Simulation summary

| Compound | Space group | Method | Result | expt. |
|---|---|---|---|---|
| TaMnIrAl | F4̄3m, No. 216 | r2SCAN shifted to the HSE06 gap | n(0) 4.38; clamped-ion dielectric permittivity ε(∞) 19.2; refractive index n (λ = 589 nm) 5.46; absorption threshold for vertical transitions at α = 1 μm⁻¹ 1.81 eV; computed absorption threshold measured from the band-gap energy 0.85 eV; absorption threshold for vertical transitions at α = 10 μm⁻¹ 2.19 eV | - |
| TbTmGeI₂ | P3m1, No. 156 | r2SCAN+rVV10 shifted to the HSE06 gap | n(0) 3.35; clamped-ion dielectric permittivity ε(∞) 11.2; refractive index n (λ = 589 nm) 2.82; zero-frequency electronic birefringence Δn(0) 0.814; Δn at 589 nm 0.469; absorption threshold for vertical transitions at α = 1 μm⁻¹ 0.93 eV | - |
| Tc₂O₃F₂ | P1̄, No. 2 | r2SCAN shifted to the HSE06 gap | n(0) 2.66; clamped-ion dielectric permittivity ε(∞) 7.08; refractive index n (λ = 589 nm) 3.08; zero-frequency electronic birefringence Δn(0) 0.792; Δn at 589 nm 1.233; absorption threshold for vertical transitions at α = 1 μm⁻¹ 2.39 eV | - |
| NaI | Fm3̄m, No. 225 | r2SCAN shifted to the HSE06 gap with spin–orbit coupling | n(0) 1.85; clamped-ion dielectric permittivity ε(∞) 3.42; refractive index n (λ = 589 nm) 1.90; Abbe coefficient 25; absorption threshold for vertical transitions at α = 1 μm⁻¹ 4.48 eV; computed absorption threshold measured from the band-gap energy 0.03 eV | refractive index 1.85 (single crystal), electronic permittivity 3 (rock-salt) |
| TlSr₂TaO₆ | P2₁/c, No. 14 | r2SCAN shifted to the HSE06 gap | n(0) 2.08; clamped-ion dielectric permittivity ε(∞) 4.34; refractive index n (λ = 589 nm) 2.14; zero-frequency electronic birefringence Δn(0) 0.009; Δn at 589 nm 0.011; Abbe coefficient 24 | - |
| C₁₆H₁₁Cl₄CsO₆ | P1̄, No. 2 | r2SCAN+rVV10 shifted to the HSE06 gap | n(0) 1.72; clamped-ion dielectric permittivity ε(∞) 2.95; refractive index n (λ = 589 nm) 1.75; zero-frequency electronic birefringence Δn(0) 0.367; Δn at 589 nm 0.407; Abbe coefficient 26 | - |
| Ca5Au2N4 | P4/ncc | r2SCAN shifted to the HSE06 gap | n(0) 2.58; clamped-ion dielectric permittivity ε(∞) 6.68; refractive index n (λ = 589 nm) 2.78; zero-frequency electronic birefringence Δn(0) 0.336; Δn at 589 nm 0.718; absorption threshold for vertical transitions at α = 1 μm⁻¹ 1.17 eV | - |
| C₂₈H₂₂Cl₂N₂ | P1̄, No. 2 | r2SCAN+rVV10 shifted to the HSE06 gap | n(0) 2.08; clamped-ion dielectric permittivity ε(∞) 4.32; refractive index n (λ = 589 nm) 3.26; zero-frequency electronic birefringence Δn(0) 0.793; Δn at 589 nm 3.180; absorption threshold for vertical transitions at α = 1 μm⁻¹ 2.17 eV | - |
| Tl₂Co₃Br₈ | C2/m, No. 12 | r2SCAN+U+rVV10 shifted to the HSE06 gap | n(0) 2.04; clamped-ion dielectric permittivity ε(∞) 4.14; refractive index n (λ = 589 nm) 2.11; zero-frequency electronic birefringence Δn(0) 0.077; Δn at 589 nm 0.094; Abbe coefficient 18 | - |
| Pr2TeS2 | P-3m1 | r2SCAN+rVV10 shifted to the HSE06 gap | n(0) 2.62; clamped-ion dielectric permittivity ε(∞) 6.86; refractive index n (λ = 589 nm) 2.84; zero-frequency electronic birefringence Δn(0) 0.045; Δn at 589 nm 0.069; absorption threshold for vertical transitions at α = 1 μm⁻¹ 2.88 eV | - |
| Co₂SbBr₈ | C2/m, No. 12 | r2SCAN+U+rVV10 shifted to the HSE06 gap | n(0) 2.92; clamped-ion dielectric permittivity ε(∞) 8.52; refractive index n (λ = 589 nm) 2.00; zero-frequency electronic birefringence Δn(0) 0.949; Δn at 589 nm 0.648; absorption threshold for vertical transitions at α = 1 μm⁻¹ 0.64 eV | - |
| C11H6ClO3P | P-1 | r2SCAN+rVV10 shifted to the HSE06 gap | n(0) 1.93; clamped-ion dielectric permittivity ε(∞) 3.72; refractive index n (λ = 589 nm) 2.03; zero-frequency electronic birefringence Δn(0) 0.446; Δn at 589 nm 0.538; Abbe coefficient 11 | - |
| Ca₂MnTiO₆ | P2₁/c, No. 14 | r2SCAN+U shifted to the HSE06 gap | n(0) 2.35; clamped-ion dielectric permittivity ε(∞) 5.50; refractive index n (λ = 589 nm) 2.48; zero-frequency electronic birefringence Δn(0) 0.010; Δn at 589 nm 0.018; Abbe coefficient 12 | - |
| Mn₅TiO₁₂ | C2/m, No. 12 | r2SCAN+U+rVV10 shifted to the HSE06 gap | n(0) 2.45; clamped-ion dielectric permittivity ε(∞) 5.98; refractive index n (λ = 589 nm) 2.59; zero-frequency electronic birefringence Δn(0) 0.513; Δn at 589 nm 0.592; Abbe coefficient 13 | - |
| IrSbS₄ | C2/m, No. 12 | r2SCAN+rVV10 shifted to the HSE06 gap | n(0) 3.14; clamped-ion dielectric permittivity ε(∞) 9.88; refractive index n (λ = 589 nm) 3.75; zero-frequency electronic birefringence Δn(0) 0.617; Δn at 589 nm 0.951; absorption threshold for vertical transitions at α = 1 μm⁻¹ 2.19 eV | - |
| SrFeO₃ | C222₁, No. 20 | r2SCAN+U shifted to the HSE06 gap | n(0) 3.12; clamped-ion dielectric permittivity ε(∞) 9.75; refractive index n (λ = 589 nm) 2.75; zero-frequency electronic birefringence Δn(0) 0.396; Δn at 589 nm 1.801; absorption threshold for vertical transitions at α = 1 μm⁻¹ 1.04 eV | - |
| TlCa₂AcTe₄ | P2/m, No. 10 | r2SCAN+rVV10 shifted to the HSE06 gap | n(0) 2.67; clamped-ion dielectric permittivity ε(∞) 7.14; refractive index n (λ = 589 nm) 2.96; zero-frequency electronic birefringence Δn(0) 0.049; Δn at 589 nm 0.070; absorption threshold for vertical transitions at α = 1 μm⁻¹ 2.63 eV | - |
| Sr₂AgBiS₄ | P2/m, No. 10 | r2SCAN+rVV10 shifted to the HSE06 gap | n(0) 2.61; clamped-ion dielectric permittivity ε(∞) 6.79; refractive index n (λ = 589 nm) 2.84; zero-frequency electronic birefringence Δn(0) 0.145; Δn at 589 nm 0.277; absorption threshold for vertical transitions at α = 1 μm⁻¹ 2.32 eV | - |
| C₂₀H₈N₂S₄ | P2₁, No. 4 | r2SCAN+rVV10 shifted to the HSE06 gap | n(0) 2.16; clamped-ion dielectric permittivity ε(∞) 4.66; refractive index n (λ = 589 nm) 2.43; zero-frequency electronic birefringence Δn(0) 0.523; Δn at 589 nm 0.825; absorption threshold for vertical transitions at α = 1 μm⁻¹ 2.63 eV | - |
| ZnMoN₂ | P6₃/mmc, No. 194 | r2SCAN shifted to the HSE06 gap | n(0) 3.47; clamped-ion dielectric permittivity ε(∞) 12.1; refractive index n (λ = 589 nm) 3.92; zero-frequency electronic birefringence Δn(0) 0.628; Δn at 589 nm 0.959; absorption threshold for vertical transitions at α = 1 μm⁻¹ 2.37 eV | - |
| CsMoO(P₂O₇) | P2₁/c, No. 14 | r2SCAN+U shifted to the HSE06 gap | n(0) 1.75; clamped-ion dielectric permittivity ε(∞) 3.05; refractive index n (λ = 589 nm) 1.78; zero-frequency electronic birefringence Δn(0) 0.072; Δn at 589 nm 0.081; Abbe coefficient 29 | - |
| C8H8N2Se | P21/c | r2SCAN+rVV10 shifted to the HSE06 gap | n(0) 1.92; clamped-ion dielectric permittivity ε(∞) 3.67; refractive index n (λ = 589 nm) 2.00; zero-frequency electronic birefringence Δn(0) 0.506; Δn at 589 nm 0.617; Abbe coefficient 14 | - |
| Na₂YGaCl₆ | R3, No. 146 | r2SCAN+rVV10 shifted to the HSE06 gap | n(0) 1.77; clamped-ion dielectric permittivity ε(∞) 3.13; refractive index n (λ = 589 nm) 1.81; zero-frequency electronic birefringence Δn(0) 0.011; Δn at 589 nm 0.010; Abbe coefficient 26 | - |
| C17H18O | P-1 | r2SCAN+rVV10 shifted to the HSE06 gap | n(0) 1.77; clamped-ion dielectric permittivity ε(∞) 3.12; refractive index n (λ = 589 nm) 1.81; zero-frequency electronic birefringence Δn(0) 0.302; Δn at 589 nm 0.353; Abbe coefficient 22 | - |